Computed values

## gallium(III) arsenate (C222$_1$, #20)
DFT-PBEsol results
G$_{Hill}$: 19.01 GPa
polycrystalline Young's modulus (Hill): 41.05 GPa
VRH Poisson's ratio: 0.080
longitudinal sound velocity v$_l$ (polycrystalline): 3.292 km s⁻¹
transverse wave speed c$_T$ in a polycrystalline solid: 2.225 km s⁻¹